{"compound": "SnSi2GeO8", "space_group": "C2", "system": "+1.2% uniaxial strain along [010]", "method": "GGA-PBEsol", "volume [Å³ per atom]": 15.5}
{"compound": "Mn2AsBr", "space_group": "P3m1, no. 156", "method": "DFT-LDA", "remark": "doubtful: it relaxed to a cell whose proportions differ from the given one's by over 8%", "density of states at the Fermi level [states/eV per atom]": 0.991, "mean Fermi velocity [10⁵ m/s]": 1.962, "spin polarisation near the Fermi level [%]": 69.36, "largest spin moment on one atom [μB]": 1.192}